When Li2CaSiSe4 (I-42m) is calculated with HSE06, the computed smallest valence-to-conduction band separation at the same k-point is 2.74 eV and the computed band gap in the presence of spin-orbit coupling is 2.72 eV.
We ran HSE06 on K2Dy(CO3)(PO4) (P21/m) (remark: 4f levels left out) and found that its computed smallest valence-to-conduction band separation at the same k-point is 6.29 eV.
When Mg5CdS6 (C2/m) is calculated with GW (G0W0 from r²SCAN), the computed smallest valence-to-conduction band separation at the same k-point is 3.77 eV, the VBM quasiparticle weight Z is 0.78, the quasi-particle pole strength at the conduction band bottom is 0.81, the computed band gap in the presence of spin-orbit coupling is 3.74 eV and the computed smallest same-k valence-to-conduction gap with SOC is 3.77 eV.
When C6H4N2O7 (P21) is calculated with r²SCAN+rVV10, the computed smallest valence-to-conduction band separation at the same k-point is 2.32 eV.
When NaPaCl5 (C2/c) is calculated with HSE06, the computed smallest valence-to-conduction band separation at the same k-point is 3.32 eV.
We ran HSE06 on NaBi3O2(AsO4)2 (P1) and found that its computed smallest valence-to-conduction band separation at the same k-point is 4.04 eV, its computed band gap in the presence of spin-orbit coupling is 3.61 eV and its computed smallest same-k valence-to-conduction gap with SOC is 3.62 eV.
We ran HSE06 on copper gallium molybdenum oxide (CuGaMo2O8) (C2/c) and found that its computed smallest valence-to-conduction band separation at the same k-point is 1.45 eV and its computed band gap in the presence of spin-orbit coupling is 1.21 eV.
We ran HSE06 on C4H7O3N (Pc) and found that its computed smallest valence-to-conduction band separation at the same k-point is 6.84 eV and its computed band gap in the presence of spin-orbit coupling is 6.70 eV.